At the r2SCAN+rVV10//rev-vdW-DF2 level, RuO* dissociation to Ru* and O* on the Ru(10-11) surface (remark: the same calculation in rev-vdW-DF2 missed its lab check) shows an activation barrier from the adsorbed reactant of 0.25 eV.
At the PBEsol on r2SCAN+rVV10 geometries level, a free-standing (001) slab of monoclinic (P21/c) Hf0.5Zr0.5O2 with 6 cation layers (hafnium and zirconium occupying alternate planes, 1 HCl added to each face of the 27 Å² cell) (remark: not checked against measurements) shows a surface energy (mean of both faces, relative to the crystal and free HCl at 0 K) of 0.46 J/m2, an energy relative to the bulk monoclinic (P21/c) phase and free HCl at 0 K of 127.9 meV per cation, an energy of the crystal that it was cut from relative to the bulk monoclinic (P21/c) phase of 0.1 meV per cation and an energy change from the bare film (per HCl taken up, negative if favorable) of -1.922 eV.
At the harmonic transition-state theory on RPBE//rev-vdW-DF2 level, SiCl2I2* → SiCl2I* + I* on C49 TiSi2(021) (Si-terminated, a < c < b setting) shows a log10 of the reaction probability per collision from the gas (300 °C) of -8.5.
At the PBE0-D3(BJ)//ωB97X-D3(BJ) level, the electron-impact fragmentation of Co(CO)2(NO)(PH3) gas into the positive ion Co(CO)2(PH3)⁺ and the negative ion NO⁻ (remark: not checked against measurements) shows a thermochemical threshold energy at 0 K of 8.18 eV.
According to transition-state theory on r2SCAN+rVV10, the reaction O-H* + Ru(tmm)(CO)3 → O-Ru(CO)3(tmm·H)* (Ru(tmm)(CO)3 = tricarbonyl(trimethylenemethane)ruthenium) at a full inhibitor layer of butanethiol (bound by BuSH + OH* → C4H9S* + H2O; 5.2 per nm²) on amorphous InGaZnO4 with 6.9 OH per 100 Å² of surface (at a gas pressure of 10 Pa, in a 1.16 nm² simulation cell) (remark: not checked against measurements; from a constrained structure, not a true saddle; one patch of a glass that a learned potential made; the final products' energy is unknown; the slab has a lower form; with estimated vibrations) has a log10 of the net rate per site in s⁻¹, ignoring competing reactions (150 °C) of -54.8, a log10 of the net rate per site in s⁻¹, ignoring competing reactions (250 °C) of -44.5 and a log10 of the net rate per site in s⁻¹, ignoring competing reactions (350 °C) of -37.5.
According to BEEF-vdW on rescaled rev-vdW-DF2 geometries, substitutional Cu at the Ni site 1.7 Å below the Ni/Si-terminated NiSi(111) surface (b < a < c setting) (remark: the same calculation in rev-vdW-DF2 missed its lab check on pure metals) has a substitution energy (Cu taken from solid Cu, Ni returned to ferromagnetic solid Ni) of 1.13 eV and a segregation energy (from the like site 4.0 Å deep, negative if this site is favored) of -0.14 eV.
According to HSE06, substitutional Mo on the Y site (MoY) in YAl3N4 (Cm, No. 8) (ordered alloy) has an emission width at 300 K (hole capture at charge +1) of 0.60 eV.
At the ωB97M-V//ωB97X-D3(BJ) level, gaseous SbH(tBu) (name: (tert-butyl)hydridoantimony) (remark: not checked against measurements) shows an adiabatic electron affinity of 1.22 eV.
According to r2SCAN-D4//ωB97X-D3(BJ), gaseous Fe(CO)3(CNMe) (name: tricarbonyl(methyl isocyanide)iron) (remark: not checked against measurements; a ground state's spin is unsure) has a vertical ionization energy of 7.48 eV, an adiabatic ionization energy of 6.80 eV, a vertical electron affinity of 1.16 eV and an adiabatic electron affinity of 2.08 eV.
At the r2SCAN on HSE06 geometries level, B on Si's site next to C on Si's site in α-quartz SiO2 (P3221) (charge 0, spin 1/2, about C1 symmetry, nucleus: O with 1 Si at 1.66 Å, with the most spin) shows a quadrupole coupling eQVzz/h of ¹⁷O of -15.7 MHz and a net spin on the atom (in its Voronoi cell) of 0.917 electrons.
According to ωB97X-D3(BJ), the gas-phase ligand-exchange reaction Al(CH3)2Cl + SiH3N(CH3)2 → Al(N(CH3)2)(CH3)2 + SiH3Cl has a reaction entropy at 298 K and 1 bar of -25.5 J/(mol K) and a zero-point contribution to the reaction enthalpy of 0.1 kJ/mol.
According to r2SCAN+rVV10, a short-circuited capacitor of tetragonal P4mm PbTiO3(001) with Rh-terminated RhAl(001) electrodes (abrupt interfaces, CsCl-type RhAl strained to match a single-domain, TiO2-terminated film of 17 cation planes) (remark: not checked against measurements) has a mean out-of-plane polar cation-anion offset in the bulk of 0.41 Å.
According to HSE06, an O-on-N antisite adjacent to the Si vacancy (ON–VSi) in sinoite (disilicon dinitride oxide) (charge 0, spin 1/2, about C1 symmetry, nucleus: O with 2 Si at 1.62 to 1.64 Å, 2.73 Å from the atom with the most spin) has an isotropic ¹⁷O hyperfine coupling a of -14.8 MHz, an axial ¹⁷O hyperfine coupling b (A∥ = a + 2b) of -2.42 MHz, a quadrupole coupling eQVzz/h of ¹⁷O of -5.60 MHz, a field-gradient asymmetry η of 0.22, a net spin on the atom (in its Voronoi cell) of 0.014 electrons and a net s spin on the atom (in its PAW sphere) of 0.002 electrons.
According to ωB97X-D3(BJ), gaseous AsO(OH)2⁺ (singlet, cation of: dihydroxooxoarsenic) has a zero-point energy of 0.866 eV, a lowest harmonic wavenumber of 236 cm-1 and a highest harmonic wavenumber of 3713 cm-1.
At the r2SCAN+rVV10 level, the reaction Al(CH3COO)2* + CH3COOH(g) → Al(CH3COO)3* + H* (on O) at a top Al atom (originally bonded to 3 O) on bare α-Al2O3(0001) (1.37 nm² cell) (remark: not checked against measurements; a state may be metastable) shows a reaction energy of the ligand's uptake of -2.48 eV.
According to HSE06, a vacancy of Si next to interstitial F in diamond cubic Si (Fd-3m) (charge 0, spin 1/2, about Cs symmetry, nucleus: Si with 4 Si at 2.35 to 2.36 Å, 5.82 Å from the atom with the most spin) (remark: the isotropic part lacks core polarization) has a principal ²⁹Si hyperfine value (smallest in size) of -17.9 MHz, a principal ²⁹Si hyperfine value (middle in size) of -18.4 MHz and a principal ²⁹Si hyperfine value (largest in size) of -24.5 MHz.